First-principles data

r²SCAN gives PdZn2 (C2/c) a mean atomic volume of 14 Å3/atom.